{"formula": "glassy InGaZnO4", "case": "In atom (neighbours O at 2.06, 2.10, 2.18, 2.21 and 2.24 Å; nearest metal Ga at 3.13 Å; 5.1 Å from the defect) at an O vacancy holding two H (charge +1; as one H on metal and a hydroxyl; the missing O was bonded to 1 In and 2 Ga; nearest metals Ga at 2.0 Å, Ga at 2.2 Å, In at 2.3 Å, Zn at 2.9 Å and Zn at 3.0 Å)", "xc": "DFT (r2SCAN)", "remark": "not checked against measurements; a learned potential made the glass; it may ionize in a larger cell; this method's Ga and In couplings were 30 to 70% too small in two measured radicals; the isotropic part lacks core polarization; this form is never the stable one in HSE06", "isotropic hyperfine constant A_iso of ¹¹⁵In [MHz]": 311, "smallest-magnitude eigenvalue of the In-115 hyperfine matrix [MHz]": 307, "¹¹⁵In hyperfine coupling tensor principal component (intermediate in magnitude) [MHz]": 308, "strongest principal hyperfine coupling to the indium-115 nucleus [MHz]": 317}